## Ga2O3 in C2/m, β-gallia-type structure, axes b < c < a, β = 104°, in shear on (100) along [011], other stresses relaxed
RPBE results
true shear stress (at 19.2% shear strain): 13.1 GPa

## reaction TiCpCl3(g) + 3/2 [AlCl3]2(g) + 9/2 H2(g) → TiAl(s) + AlCp(g) + AlCl3(g) + 9 HCl(g)
ωB97M-V with measured sublimation enthalpies and rev-vdW-DF2's formation energy of the solid results
remark: this method missed its lab check
reaction enthalpy at 298 K: 11.99 eV

## interstitial F in amorphous In-Ga-Zn-O with an In:Ga:Zn atomic ratio of 5:1:3, at a site where it rests at charge -1 as a fluoride ion, with F bonded to Ga at 2.01 Å, In at 2.24 Å, Zn at 2.44 Å, Fermi level at the conduction band minimum, against ½F2
HISS results
remark: a learned potential made the glass; not checked against measurements; one site in one model
formation energy (charge -1): -3.67 eV

## bulk MgCl2 in R-3m, etch reaction MgCl2(s) + 2 CF3COOH(g) → Mg(CF3COO)2(g) + 2 HCl(g)
rev-vdW-DF2//r2SCAN+rVV10 results
remark: only r2SCAN+rVV10 has a lab check's verdict
overall reaction energy per atom removed: 1.91 eV